Computed values

La2ScAlO6 in No. 87 / PBEsol / electron effective mass m* 0.68 mₑ
FeCo3Ni3Ge in No. 99, -2.4% uniaxial strain along [100] / PBEsol / N(E) within ~0.2 eV of E_F 0.941 states/eV per atom / spin polarisation of the electronic states near the Fermi level -35.53 % / max. atomic spin moment m_s 2.497 μB / strain-induced change in total energy 2.642 meV per atom / uniaxial stress (tension positive) -3.272 GPa